compound & symmetry & functional & net magnetic moment μ [μB per atom] \\
\hline
Nb4Fe5Si3 & R-3m & r2SCAN & 0.00 \\